| Crystal | Space group | Case | Method | Remark | Result |
|---|---|---|---|---|---|
| reactant-side complex (gas-phase insertion, SnCl2 + SiF2 → Sn(SiClF2)Cl) | - | singlet | r2SCAN-D4//ωB97X-D3(BJ) | not checked against measurements | relative enthalpy ΔH at 298 K (isolated reactants taken as zero) -52.1 kJ mol⁻¹ |
| the gas-phase ligand exchange SiF4 + BBr3 → SiBrF3 + BBr2F | - | - | PBE0-D3(BJ)//ωB97X-D3(BJ) | not checked against measurements | reaction enthalpy ΔH_r (298 K) -6.1 kJ mol⁻¹ |
| ordered Hf0.5Zr0.5O2 | Pc, no. 7 | H-C pair (H_i–C_O), on the O site with 1 Hf + 2 Zr neighbours at a mean 2.11 Å, net spin 0 μB at charge +3 and 1 μB at charge +2, in a metastable form at charge +2 | DD-r2SCAN | it has rearranged away from the named sites; one charge is never the lowest (negative U) | ε(3+/2+) − E_v 3.34 eV; E_c − ε(3+/2+) 2.99 eV |
| bare hexagonal La2O3(0001) | - | ordered monolayer of the thiol C10H5F17S (R-SH → RS* + H*, R = 1H,1H,2H,2H-perfluorodecyl, H* on a surface anion), 2.99 molecules per nm², 2 per cell | r2SCAN+rVV10 on rev-vdW-DF2 geometries | this kind of calculation missed its lab check; such changes were mostly too negative; includes a rearrangement of the surface | ΔWF upon coating (vacuum-level offset, band bending not included) 1.25 eV |
| perovskite SrZrO3 with 1 substitutional In_Zr and 1 interstitial H in 8 formula units | - | lowest arrangement found, stress-free, space group P1, pseudocubic axes a ≤ b ≤ c | DFT-PBEsol | not checked against measurements; includes local shifts around the defects | average polar displacement of Zr along a 0.010 Å; average b-axis polar displacement of zirconium atoms 0.005 Å; c component of the average Zr polar displacement 0.021 Å |
| NH2(ads) → NH(ads) + H(ads) on the Ir(100) surface | - | - | rev-vdW-DF2 | not checked against measurements | energy of reaction with all species adsorbed separately 0.17 eV |
| monoclinic ZrO2(-111) hydroxylated to 4.5 bridged OH groups/nm² | - | surface O atom (bonded to 3 Zr, and to Si of the adsorbate; 0.9 Å below the adsorbate-free surface's top heavy atom) beside intact adsorbed SiH2I2, coverage 0.75 per nm² | PBEsol ΔSCF on r2SCAN+rVV10 geometries | its lab check passed, but had no case like this; at best metastable, as a reacted form is lower; a bond of the surface opens | BE(O 1s) relative to E_vac of the surface prior to adsorption (single-line experimental calibration) 535.25 eV; E_B(O 1s) − E_B(substrate O 1s) 0.42 eV |
| germanium interstitial in amorphous Ta2O5 | - | charge 0, mean over cells' lowest sites | DFT (r2SCAN) | not checked against measurements; a learned potential made the glass; the glass settled further in some cells | solution energy referenced to bulk Ge 2.03 eV; dissolution energy with respect to a free Ge atom -1.84 eV |
| hydroxylated monoclinic HfO2(001), with 7.6 bridging OH per nm² | - | ordered monolayer of the silanetriol C10H7F17O3Si (O-H* + R-Si(OH)3 → O-Si(OH)2R* + H2O, R = 1H,1H,2H,2H-perfluorodecyl), 2.53 molecules per nm², 2 per cell | rev-vdW-DF2 | not checked against measurements; the silanes aren't cross-linked | energy change per molecule on reaction of the gas with the uncoated surface (negative if energy is released) -1.64 eV; monolayer formation energy per unit area from the uncoated surface and the gas (negative if favourable) -4.1 eV/nm² |
| clean nickel (111) surface | - | ordered monolayer of the alkyne C20H38 (R-C≡CH → RCC* + ½ H2, R = octadecyl), 5.5 molecules per nm², 2 per cell | rev-vdW-DF2 | this kind of calculation missed its lab check; such tilts were far too large | average tail tilt angle from the surface normal 21.5 degrees |
| metal–insulator–metal stack of o-Hf0.5Zr0.5O2 and two W(001) contacts, enriched in oxygen by 6.0 atoms per nm² | - | W atom (bonded to 2 O at 2.07 to 2.20 Å and 6 W at 2.52 to 3.19 Å; 2.1 Å from the defect's centre; in the electrode's outer plane that the polarization points away from) at an O vacancy (1.4 Å outside the electrode's outer plane that the polarization points away from) in a stack | r2SCAN ΔSCF | atoms' shifts narrowly missed their lab check; one small model of the interface; the stack has a lower, rebuilt form; atoms move off their sites; the defect has rebonded away from its first site | W 4f7/2 XPS peak position in binding energy (E_F = 0, calibrated to one measured peak) 31.34 eV; W 4f XPS chemical shift from the mean line of the electrode interior in the defect-free stack 0.35 eV |
| (110)-oriented copper with 11.2 × 10¹⁴ sulfur atoms/cm² added to its bare surface | - | recoil ejection of S from the surface, kick along the outward normal to the S atom, which has 4 S-Cu bonds to the surface and is outermost, 0.72 nm² cell at 0 K, one trajectory after a recoil of 6.542 eV | r2SCAN molecular dynamics | - | potential energy change ΔV at 8.63 fs along the trajectory 0.80 eV; potential energy change ΔV at 18.4 fs along the trajectory 2.35 eV; potential energy change ΔV at 28.12 fs along the trajectory 3.55 eV; potential energy change ΔV at 42.51 fs along the trajectory 4.50 eV; potential energy change ΔV at 60.71 fs along the trajectory 5.09 eV; potential energy change ΔV at 79.16 fs along the trajectory 5.40 eV |
| clean (10-10) surface of wurtzite ZnO | - | surface Zn atom (bonded to 3 O, and to Cl of the adsorbate; level with the adsorbate-free surface's top heavy atom; Zn-O 1.89 to 2.00 Å, Zn-adsorbate Cl 2.46 Å) beside reacted HCl (split into Cl (on Zn) and H (on O)), coverage 0.75 per nm² | PBEsol ΔSCF on r2SCAN+rVV10 geometries | its lab check passed, but had no case like this; other products may be lower | E_B(Zn 2p3/2) − E_B(substrate Zn 2p3/2) 0.34 eV |
| zinc-blende cadmium(II) telluride | - | Mg at an interstitial site (Mg_i) | HSE06 + a hydrogenic model with r2SCAN's band mass | a lower state may be missing; spin-orbit coupling matters here, and is left out; this method missed its lab check | ε(2+/+) − E_v 1.52 eV; E_c − ε(2+/+) 0.05 eV; ε(+/0) − E_v 1.56 eV; E_c − ε(+/0) 0.01 eV |
| a-In2O3 | - | O atom (bonded to 5 In; to 3 In without the defect; 3.09 Å from the defect) at interstitial H (charge -1; as a hydroxyl; nearest metals In at 2.4 Å, In at 2.5 Å, In at 2.7 Å, In at 2.9 Å and In at 2.9 Å) | LAK on r2SCAN geometries | such values missed their lab check; a learned potential made the glass; it may ionize in a larger cell; metals trap two of the electrons, and in HSE06 such forms are almost never as stable as charge +1; includes a lasting rearrangement of the glass | C_Q(¹⁷O) -1.38 MHz |
| porous methylated silica glass (SiCOH) containing two CH3 groups per three Si (modeled by Si27C18O45H54) | - | reaction Si-CH3 + HBr → Si-Br + CH4 of one molecule with one Si-CH3 bond, at one 1.84 Å bond picked for a low transition state, with the attacked Si bonded to 3 O and 1 C, and the leaving C to 3 H and 1 Si at angles of 111°, 111° and 112° to the bond | rev-vdW-DF2 on r2SCAN+rVV10 geometries | barely checked against measurements; the glass is a bond-switching model; probably about 0.2 eV too low, to judge by coupled cluster on molecules | saddle-point energy (isolated molecule + pristine glass taken as zero) 1.26 eV; E_TS − E(lowest state of the molecule beside the bond) 1.69 eV |
| luzonite Ga3AlAs4 | P-43m | Mn on Ga's site, an ordered alloy | hybrid DFT (HSE06) | - | nearest-neighbor Mn-As distance (charge state 0) 2.49 Å; displacement of Mn from the lattice site in charge state 0 0.01 Å; nearest-neighbor Mn-As distance (charge state -1) 2.52 Å; displacement of Mn from the lattice site in charge state -1 0.00 Å |
| HfSiO4 | I41/amd | N on O's site next to P on Si's site, charge 0, Cs symmetry, local vibrational mode: the highest of 2, mainly a stretch of P-N | DFT (r2SCAN) | - | fractional contribution of the defect's nitrogen atom to the kinetic energy of the mode 0.67; fractional contribution of the defect's phosphorus atom to the kinetic energy of the mode 0.22; polar angle θ of the displacement relative to c (defect N) 55 degrees |
| V_Si near the interface of SiO2 on the polar faces of 4H-SiC, model 3 | - | 3.2 Å into the 4H-SiC from interface 1, the Si face, (0001), of 4H-SiC against SiO2, at a site bonded to 4 C | hybrid DFT (HSE06) | one site in one model | total spin magnetisation in charge state -3 1 Bohr magnetons; d(C–C), shortest across the vacancy in the -3 charge state 3.32 Å; largest Hirshfeld-projected spin on any one atom, an C atom, charge state -3 0.53 Bohr magnetons |
| gaseous Ga(O2CH) | - | name: (formato)gallium | G0W0@ωB97X-D3(BJ)//ωB97X-D3(BJ) | - | electron binding energy of occupied level 1, numbered downward from the highest with degenerate levels taken together 9.5 eV |
| shorted metal-ferroelectric-metal structure of Pca2_1 Hf0.5Zr0.5O2(001) with W(110) as top and bottom electrodes | - | 8 cation planes thick, ordered alloy, bcc W strained to fit the film, abrupt single-domain model, polarization counted from cubic fluorite, with Sr in place of all the outermost cations and 1 O removed for each outermost cation at its top interface, polarized toward the top interface | PBEsol with a finer k-mesh on r2SCAN+rVV10 geometries | the same calculation in HSE06 missed its lab check; the film became distorted at an interface | electron barrier Φ_e at the interface with negative bound polarization charge 1.62 eV; electron Schottky barrier height with polarization pointing toward the interface 2.28 eV; hole barrier height for polarization directed away from the interface 2.46 eV; hole barrier height for polarization directed toward the interface 1.80 eV |
| pristine Ru(0001) | - | band of the symmetric C-H stretch of CH2 bonded to C and three Ru (one mode per cell) at the reacting site before the step Et* → CH2=CH2* + H* (earlier: Et is adsorbed alone), 1.0 nm² cell | DFT-PBEsol | such values missed their lab check in r2SCAN+rVV10 | band position (harmonic approximation) 2186 cm⁻¹ |
| bare W(110) | - | surface W atom (bonded to 10 W, and to 2 C of the adsorbate; level with the adsorbate-free surface's top heavy atom) beside intact adsorbed W(CO)6, coverage 0.88 per nm² | r2SCAN on r2SCAN+rVV10 geometries | partly dissociated, with a bond stretched by over 18%; at best metastable, as a reacted form is lower | ground-state partial charge on W from Bader analysis 0.33 e; Bader charge of W with the core hole (hole charge included) -0.27 e |
| layered hexagonal GaN co-doped with 16.7 cat% Mg and 16.7 cat% Hf, held flat | - | clamped to the wurtzite phase's (0001) plane at +2% biaxial strain, one quasi-random Ga32Mg8Hf8N48 cell | r2SCAN+rVV10 | - | Bader charge of Ga (average) 1.68 e; Bader charge of Mg (average) 1.70 e; Bader charge of Hf (average) 2.35 e; Bader charge of N (average) -1.80 e |